With binary-encounter-Bethe (BEB) theory on G0W0 levels//ωB97X-D3(BJ), we obtain for gaseous AlCl2(NH3) (name: amminedichloroaluminium) (remark: not checked against measurements) a 8 eV total electron ionisation (EI) cross-section of 0.0770 Å², a 10 eV total electron ionisation (EI) cross-section of 0.474 Å², a 12 eV total electron ionisation (EI) cross-section of 1.08 Å², a 15 eV total electron ionisation (EI) cross-section of 3.18 Å², a 20 eV total electron ionisation (EI) cross-section of 6.34 Å² and a 30 eV total electron ionisation (EI) cross-section of 10.5 Å². With binary-encounter-Bethe (BEB) theory on Hartree-Fock orbitals with an ωB97M-V threshold, we obtain for gaseous Ir(dmae) (name: (2-dimethylaminoethoxo)iridium) (remark: not checked against measurements) a 8 eV total electron ionisation (EI) cross-section of 0.709 Å². With binary-encounter-Bethe (BEB) theory on Hartree-Fock orbitals with an ωB97M-V threshold, we obtain for gaseous Ga(NMe2) (name: (dimethylamido)gallium) (remark: not checked against measurements) a 8 eV total electron ionisation (EI) cross-section of 0.0130 Å². Calculations on gaseous Ru(MeCp)2 (name: bis(methylcyclopentadienyl)ruthenium) with binary-encounter-Bethe (BEB) theory on G0W0 levels//ωB97X-D3(BJ) (remark: not checked against measurements) yield a 8 eV total electron ionisation (EI) cross-section of 0.379 Å², a 10 eV total electron ionisation (EI) cross-section of 2.19 Å², a 12 eV total electron ionisation (EI) cross-section of 4.45 Å², a 15 eV total electron ionisation (EI) cross-section of 8.87 Å², a 20 eV total electron ionisation (EI) cross-section of 17.0 Å² and a 30 eV total electron ionisation (EI) cross-section of 28.3 Å². With binary-encounter-Bethe (BEB) theory on Hartree-Fock orbitals with an ωB97M-V threshold, we obtain for gaseous ScH(iPr)2 (name: hydridodiisopropylscandium) (remark: not checked against measurements) a 8 eV total electron ionisation (EI) cross-section of 0.0697 Å², a 10 eV total electron ionisation (EI) cross-section of 0.860 Å², a 12 eV total electron ionisation (EI) cross-section of 2.04 Å², a 15 eV total electron ionisation (EI) cross-section of 4.00 Å², a 20 eV total electron ionisation (EI) cross-section of 8.52 Å² and a 30 eV total electron ionisation (EI) cross-section of 15.0 Å². With binary-encounter-Bethe (BEB) theory on G0W0 levels//ωB97X-D3(BJ), we obtain for gaseous TiCp(NMe2)3 (name: (cyclopentadienyl)tris(dimethylamido)titanium) (remark: not checked against measurements) a 8 eV total electron ionisation (EI) cross-section of 0.188 Å², a 10 eV total electron ionisation (EI) cross-section of 1.71 Å², a 12 eV total electron ionisation (EI) cross-section of 3.76 Å², a 15 eV total electron ionisation (EI) cross-section of 8.23 Å², a 20 eV total electron ionisation (EI) cross-section of 17.7 Å² and a 30 eV total electron ionisation (EI) cross-section of 31.2 Å². Calculations on gaseous Ta(NtBu)Br (name: bromo(tert-butylimido)tantalum) with binary-encounter-Bethe (BEB) theory on G0W0 levels//ωB97X-D3(BJ) (remark: not checked against measurements; a ground state's spin is unsure; spin-contaminated) yield a 8 eV total electron ionisation (EI) cross-section of 0.233 Å², a 10 eV total electron ionisation (EI) cross-section of 0.953 Å², a 12 eV total electron ionisation (EI) cross-section of 2.26 Å², a 15 eV total electron ionisation (EI) cross-section of 5.48 Å², a 20 eV total electron ionisation (EI) cross-section of 11.1 Å² and a 30 eV total electron ionisation (EI) cross-section of 18.3 Å². With binary-encounter-Bethe (BEB) theory on G0W0 levels//ωB97X-D3(BJ), we obtain for gaseous PdCp (name: (cyclopentadienyl)palladium) (remark: not checked against measurements; a structure keeps a stray imaginary mode) a 8 eV total electron ionisation (EI) cross-section of 0.318 Å², a 10 eV total electron ionisation (EI) cross-section of 1.29 Å², a 12 eV total electron ionisation (EI) cross-section of 2.75 Å², a 15 eV total electron ionisation (EI) cross-section of 5.30 Å², a 20 eV total electron ionisation (EI) cross-section of 9.42 Å² and a 30 eV total electron ionisation (EI) cross-section of 15.1 Å².